DFT results

Task: estimate the GGA-PBEsol result for Cs2PbCdCl6 (P4/mmm) (+0.5% biaxial strain in the (001) plane).
Answer: lattice constant a 5.502 Å, lattice constant c 10.67 Å, density 4.105 g/cm³, mean distance to the nearest neighbour 2.865 Å, shortest distance from Cl to its first shell of neighbours 2.500 Å and longest distance from Cl to its first shell of neighbours 2.751 Å